We ran r²SCAN on Pt (space group Fm-3m) (in tension along [110], other stresses relaxed) (remark: a lower, probably false magnetic state was set aside) and found that its smallest platinum–platinum separation at maximum stress between atoms that were neighbours at zero strain is 2.76 Å and its maximum Pt-Pt distance at maximum stress among pairs that are neighbors at zero strain is 2.87 Å.
When CH3I* dissociation to CH3* + I* over the hexagonal MoSi2(10-11) surface with Si termination is calculated with harmonic transition-state theory on r²SCAN+rVV10//rev-vdW-DF2 (remark: the same calculation in rev-vdW-DF2 missed its lab check on barriers; the surface itself rearranges), the log₁₀(k_−1/s⁻¹), reverse step, per site with θ = 1 for each reacting adsorbate, T = 300 °C is -10.5.
We ran LDA on rescaled PBEsol geometries on the {100}-microfaceted close-packed step (A step) on the (111) surface of nickel disilicide (fluorite-type, no reconstruction, one-trilayer-high step from the (223) vicinal surface, 15.4 Å wide terraces with full Si-Ni-Si termination, edge termination ranked third in stability by PBEsol at the midpoint of the chemical potential range, minimum coordination number 4 (on Ni), Si-deficient by 1 atom per period with respect to the crystal and its terraces) (remark: the same calculation in r2SCAN+rVV10 missed its lab check) and found that its formation energy per step period at the center of the chemical potential range bounded by the pure elements is 1131 meV, its formation energy per unit length of step edge (chemical potentials centered between the pure-element bounds) is 298.2 meV/Å, its E_step per period (Ni-rich, μ_Ni = μ of pure Ni) is 786 meV and its E_step per period (Si-rich, μ_Si = μ of pure Si) is 1476 meV.
We ran RPBE on rescaled rev-vdW-DF2 geometries on a single Si-for-Rh substitution in the uppermost atomic plane of Rh(100) (remark: the same calculation in rev-vdW-DF2 missed its lab check on pure metals) and found that its formation energy of substitutional Si on the Rh site (referenced to the elemental solids) is -1.69 eV and its E_segr from a like site at 3.7 Å depth to this site (negative if exothermic) is -0.57 eV.